PBEsol (partly with r2SCAN force constants) + T-matrix and Boltzmann transport predicts that Cu on Si's site in 4H-SiC (P63mc) (4H polytype, hexagonal (h) Si site, neutral, 3 unpaired electrons, averaged over directions) (remark: the same calculation in r2SCAN missed its lab check; leaves out scattering by the defect's spin or reorientation; rough, as it's largely extrapolated to long waves; from a small supercell, whose images affect the defect strongly) has a phonon heat conductivity for 1 × 10²¹ defects per cubic centimeter at 300 K of 79.5 W m⁻¹ K⁻¹.